Simulation summary

Cs2SrFeO6 (space group Fm-3m) was studied in DFT-r2SCAN (remark: not the ground state; doubtful; without LO-TO splitting), where its maximum zone-center phonon frequency (no LO-TO splitting) equals 646 cm-1.

Within MACE-MPA-0+D3(BJ) (machine-learned potential), MgGeN2O8 (space group C2/m) (remark: doubtful: it relaxed to a cell whose proportions differ from the given one's by over 8%; without LO-TO splitting) is found to have a maximum zone-center phonon frequency (no LO-TO splitting) of 1468 cm-1.

Within DFT-PBEsol, Ba2RhNbO6 (space group Fm-3m) (remark: without LO-TO splitting) is found to have a maximum zone-center phonon frequency (no LO-TO splitting) of 772 cm-1.

Within DFT-PBEsol, VRh (space group P2/m) (remark: without LO-TO splitting) is found to have a maximum zone-center phonon frequency (no LO-TO splitting) of 297 cm-1.